## MoRe2Os5C2 in P-6m2, no. 187
r²SCAN results
shear modulus: 266 GPa
Young's modulus: 657 GPa

## Ni7Fe10O24 in P-1, no. 2
r²SCAN results
shear modulus: 60 GPa
Young's modulus: 163 GPa